{"formula": "pristine Si₀.₅Ge₀.₅(100) in the p(2×2) asymmetric-dimer configuration", "case": "one impact of a neutral 35 eV Ar atom, θin = 0°, aimed 0.1 Å from the midpoint of the largest gap between the top atoms, along a line 0.51 Å from Ge 2.9 Å deeper than the top and 1.52 Å from Ge 4.3 Å deeper than the top, surface at 0 K", "xc": "r²SCAN molecular dynamics", "remark": "one trajectory, not a mean", "greatest depth of the Ar (below the host's highest atom, negative above it) [Å]": 1.89, "closest approach of the projectile to any Ge atom [Å]": 1.51, "closest approach of the projectile to any Si atom [Å]": 1.99, "greatest recoil energy of any of the slab's Si atoms [eV]": 5.22, "greatest recoil energy of any of the slab's Ge atoms [eV]": 14.27}
{"formula": "diamond-cubic germanium", "case": "manganese at a substitutional site (Mn(Ge)), at the measured lattice, charge -1, spin 2, about Cs symmetry, nucleus: Ge with 3 Ge at 2.42 to 2.46 Å and 1 Mn at 2.46 Å, 2.46 Å from the atom with the most spin, mean of 2 alike", "xc": "PBEsol on HSE06 geometries", "net spin on the atom (in its Voronoi cell) [electrons]": 0.005}
{"formula": "interstitially incorporated Ir in amorphous GeO₂", "case": "q = +1, midgap Fermi level, mean over the most stable site in each supercell", "xc": "HSE06 on r²SCAN geometries", "remark": "not checked against measurements; a learned potential made the glass", "solution energy (against a free Ir atom) [eV]": -4.05}
{"formula": "bare (-111) surface of monoclinic ZrO₂", "case": "N atom (bonded to 2 C and Ta, and to Zr of the surface; one of 2 alike) of intact adsorbed Ta(NMe2)5, areal coverage of 0.75 per square nanometer", "xc": "PBEsol ΔSCF on r²SCAN+rVV10 geometries", "remark": "its lab check passed, but had no case like this; partly dissociated, with a bond stretched by over 18%", "core-level N 1s binding energy (from the vacuum level of the adsorbate-free surface, calibrated to one measured line) [eV]": 402.80}
{"formula": "hafnium(IV) silicate", "sg": "I4₁/amd", "case": "silicon antisite on the hafnium site paired with aluminum at the silicon position (Si(Hf)–Al(Si)), charge 0, spin 1/2, about C1 symmetry, nucleus: O with 2 Si at 1.64 to 1.93 Å and 1 Hf at 2.19 Å, 2.48 Å from the atom with the most spin", "xc": "HSE06", "remark": "a lower, rearranged state exists", "isotropic ¹⁷O hyperfine coupling a [MHz]": -9.97, "axial ¹⁷O hyperfine coupling b (A∥ = a + 2b) [MHz]": -2.62, "quadrupole coupling eQVzz/h of ¹⁷O [MHz]": 4.41, "field-gradient asymmetry η": 0.43, "net spin on the atom (in its Voronoi cell) [electrons]": 0.014, "net s spin on the atom (in its PAW sphere) [electrons]": 0.001}
{"formula": "indium gallium zinc oxide", "sg": "P2/m", "case": "indium vacancy paired with tin at the gallium position (V(In)–Sn(Ga)), cation-ordered structure, In site coordinated by 6 O, average distance 2.19 Å, total magnetic moment 2 μB for q = 0 and 1 μB for q = -1", "xc": "r2SCAN", "remark": "one charge is never the lowest (negative U); the same atoms are lower as another defect", "mass-weighted displacement ΔQ between the charge states (0/-1) [amu^½ Å]": 1.40, "largest displacement of an atom between the charge states (0/-1) [Å]": 0.08}
{"formula": "β-phase Si₃N₄(0001) at coverages of 6.0 NH₂ nm⁻² and 6.0 NH nm⁻²", "case": "reaction N-H* + SiMe2Cl2 → N-SiMe2Cl* + HCl (first ligand exchange), 1.50 nm² surface cell", "xc": "r²SCAN+rVV10", "zero-point correction to the activation barrier (from the adsorbed state) [eV]": 0.03, "zero-point correction to the transition-state energy (relative to the separated reactants) [eV]": 0.07, "zero-point correction to the adsorption energy before reaction [eV]": 0.03}
{"formula": "RhCl₃* + H* → RhCl₂* + HCl* on Al/Rh-terminated RhAl(110) with 11.9 H·nm⁻² preadsorbed", "case": "1.01 nm² surface supercell", "xc": "rev-vdW-DF2", "remark": "this method missed its lab check on clean surfaces' barriers; it may split as it lands; the layer rearranges into a higher form than its reference, and a lower one may exist", "activation barrier from the separately adsorbed reactants [eV]": 1.70}
{"formula": "α-cristobalite SiO2(101) with 4.9 single silanols per nm²", "case": "band of the bend of OH bonded to Hf and Si (one mode per cell) at the reacting site after the step Ge-O-H* + Hf(NMe2)4 → Ge-O-Hf(NMe2)3* + HNMe2 (earlier: GeCl4 binds at O-H and loses Cl as HCl, then H2O replaces the grafted group's Cl with OH, releasing HCl (three times)), 1.6 nm² cell", "xc": "r²SCAN+rVV10", "remark": "such values missed their lab check in r2SCAN+rVV10; the product may have lower forms", "harmonic wavenumber [cm-1]": 1009, "harmonic wavenumber with D in place of H [cm-1]": 785}
{"formula": "α-Al2O3", "sg": "R-3c", "case": "C on O's site next to Ge on Al's site, charge +1, spin 1, about C1 symmetry, nucleus: C with 1 Ge at 1.86 Å and 3 Al at 1.98 to 2.19 Å, part of the defect and with the most spin", "xc": "DD-PBE0 on HSE06 geometries", "isotropic ¹³C hyperfine coupling a [MHz]": 33.4, "axial ¹³C hyperfine coupling b (A∥ = a + 2b) [MHz]": -35.7, "net spin on the atom (in its Voronoi cell) [electrons]": 1.461}
{"formula": "MgF2(110)", "case": "reaction Mg* + CH3CN(g) → Mg(CH3CN)* at a top Mg atom (originally bonded to 5 F), 1.58 nm² cell", "xc": "rev-vdW-DF2//r²SCAN+rVV10", "remark": "not checked against measurements", "reaction energy of the ligand's uptake [eV]": -1.12}
{"formula": "N adatom on Ir(111) with a preadsorbed methylcyclopentadienyl coverage of 1.9 nm⁻²", "case": "1.61 nm² surface supercell", "xc": "optB88-vdW//rev-vdW-DF2", "remark": "the same calculation in rev-vdW-DF2 missed its lab check on clean surfaces; the clean surface's cell may differ in width", "change in adsorption energy from the clean surface (positive if weaker) [eV]": 0.06}
{"formula": "MgZnO₂ (Pmc21) with W replacing 6.25% of the Zn atoms, i.e. 1.3×10²¹ W atoms per cm³", "case": "ordered alloy, periodic array of neutral dopants, at the undoped r2SCAN lattice, site symmetry 1, no spin-orbit coupling", "xc": "LAK on r²SCAN geometries", "remark": "not checked against measurements; another form is close in energy, and other methods may prefer it", "mean energy of the lowest minority-spin W d level in the conduction band (above the valence band edge) [eV]": 4.53, "bottom of the lowest minority-spin W d level in the conduction band (above the valence band edge) [eV]": 4.17, "top of the lowest minority-spin W d level in the conduction band (above the valence band edge) [eV]": 4.80, "filling of the lowest minority-spin W d level in the conduction band [%]": 0.0, "share on W of the lowest minority-spin W d level in the conduction band [%]": 65}
{"formula": "zinc-blende gallium monophosphide", "sg": "F-43m", "case": "gallium vacancy paired with tellurium at the phosphorus position (V(Ga)–Te(P)), charge -1, spin 1/2, about Cs symmetry, nucleus: P with 3 Ga at 2.35 Å, with the most spin", "xc": "PBEsol on HSE06 geometries", "remark": "the isotropic part lacks core polarization; in a test radical the isotropic part was over 25% off the all-electron value", "isotropic ³¹P hyperfine coupling a [MHz]": 289, "axial ³¹P hyperfine coupling b (A∥ = a + 2b) [MHz]": 154}
{"formula": "interstitial H near the interface of nitrided SiO2 on Si0.75Ge0.25(110) strained to Si", "case": "5.1 Å inside a-SiO₂ from interface 2, coordinated by 1 O (q = +1) or 1 Si (q = -1)", "xc": "HISS", "remark": "one site in one model; shallow levels aren't counted; its depth differs with its charge", "stable charge with the Fermi level at the VBM of Si0.75Ge0.25 [e]": 1, "stable charge with the Fermi level at the CBM of Si0.75Ge0.25 [e]": -1}
{"formula": "c-boron nitride", "case": "boron vacancy paired with carbon at the nitrogen position (V(B)–C(N)), charge -1, spin 1/2, about Cs symmetry, nucleus: B with 4 N at 1.52 to 1.59 Å, 1.52 Å from the atom with the most spin, mean of 2 alike, the higher in isotropic coupling's size of 2 such", "xc": "HSE06", "remark": "in a test radical the isotropic part was over 25% off the all-electron value", "isotropic ¹¹B hyperfine coupling a [MHz]": -12.9, "axial ¹¹B hyperfine coupling b (A∥ = a + 2b) [MHz]": 1.95}
{"formula": "a-In-Ga-O (cation ratio In:Ga = 3:1)", "case": "In atom (bonded to 5 O; 3.62 Å from the defect) at interstitial H (charge +1; as a hydroxyl; nearest metals Ga at 2.4 Å, In at 2.6 Å, In at 2.7 Å, In at 2.8 Å and In at 3.1 Å)", "xc": "r2SCAN", "remark": "such values missed their lab check, which had only other elements; a learned potential made the glass", "quadrupole coupling C_Q of ¹¹⁵In [MHz]": 302, "field-gradient asymmetry η": 0.60}
{"formula": "α-quartz GeO2", "sg": "P3121", "case": "Al on Ge's site, charge 0, spin 1/2, about C1 symmetry, nucleus: Ge with 4 O at 1.73 to 1.75 Å, 3.71 Å from the atom with the most spin", "xc": "PBEsol on HSE06 geometries", "remark": "HSE06, which gave the structure, may spread the hole too far; the isotropic part lacks core polarization", "isotropic ⁷³Ge hyperfine coupling a [MHz]": 0.70, "axial ⁷³Ge hyperfine coupling b (A∥ = a + 2b) [MHz]": -0.05}
{"formula": "substitutional Zn on an Hf site near the amorphous HfO₂/amorphous InGa₃Zn₂O₈ interface", "case": "interface 1, depth 0.1 Å into a-InGa₃Zn₂O₈, 6 oxygen neighbors", "xc": "HISS", "remark": "one site in one model; a metastable level in HSE06; includes a wider rearrangement of the stack; involves a charge at which the stack's own anions bond to each other; not converged with the cell's size; the same calculation in HSE06 missed its lab check", "transition level above valence band of amorphous InGa3Zn2O8 (+1/0) [eV]": 2.31}
{"formula": "an extra Cl atom in amorphous W4N", "case": "mean over cells, without zero-point energy", "xc": "PBEsol on rescaled r²SCAN geometries", "remark": "not checked against measurements; a most stable site has a host atom moved to another place, and a lower one may have been missed; an unconverged hop may be higher; for H in metallic glasses such barriers are mostly above the measured ones; a learned potential made the glass", "activation energy of diffusion [eV]": 3.13}
{"formula": "short-circuited stack of SrO-terminated SrRuO₃(001) bottom electrode, tetragonal P4mm PbTiO₃ (001) film and Pd(001) top electrode", "case": "17 cation planes thick, ending in TiO2, cubic perovskite SrRuO3 and fcc Pd strained to fit the film, abrupt single-domain model, at the bottom electrode", "xc": "PBEsol with a finer k-mesh on r²SCAN+rVV10 geometries", "remark": "the same calculation in r2SCAN+rVV10 missed its lab check; sensitive to spin; a band edge is near the Fermi level in r2SCAN+rVV10, so carriers may spill into the film; carriers spilled into the film in r2SCAN+rVV10, so barriers and fields reflect a pinned band edge, not the interface; includes any change in the interface's bonding", "change in the electron barrier on polarization switching (pointing away from the electrode minus toward it) [eV]": 1.37}
{"formula": "a rearranged form of amorphous HfO2 with F, after adsorbing 5.0 HF per nm²", "case": "1.20 nm² cell", "xc": "r²SCAN+rVV10", "remark": "a rebuilt layer, which a real surface needn't reach; one patch of a glass that a learned potential made", "mean Bader charge (added F bonded to 1 Hf) [e]": -0.71, "mean F-Hf bond length (added F bonded to 1 Hf) [Å]": 1.916}
{"formula": "C grain-boundary diffusion in the (10-11)[1-210] symmetric tilt GB of HCP Ru", "xc": "RPBE", "remark": "the same calculation in r2SCAN missed its lab check", "activation energy including any defect formation (along [1-210]) [eV]": 0.97, "activation energy including any defect formation (along [10-1-2]) [eV]": 1.74, "activation energy in the easiest direction minus the bulk's [eV]": -0.42, "activation energy in the easiest direction minus the bulk's, plus the segregation energy [eV]": -0.81}
{"formula": "gas-phase dissociation SeH(NHtBu) → SeH + NHtBu", "xc": "B2GP-PLYP-D3(BJ)//ωB97X-D3(BJ)", "remark": "not checked against measurements", "bond dissociation energy at 0 K [eV]": 2.21}